DFT results

At the r2SCAN+SOC level, Sn4STe3 (R-3m) (+2% uniaxial strain along [11-20]) shows an energy relative to the unstrained cell of 1.939 meV/atom and a uniaxial stress, positive in tension of 1.017 GPa.